Ta4MoS8 [P6_3/mmc] / DFT-r2SCAN / mean Bader basin volume (Ta) 13.2 Å³ / mean Bader basin volume (Mo) 14.0 Å³ / mean Bader basin volume (S) 21.3 Å³
Ti5C4O [R-3m] / DFT-r2SCAN / mean Bader basin volume (Ti) 7.9 Å³ / mean Bader basin volume (C) 12.5 Å³ / mean Bader basin volume (O) 11.6 Å³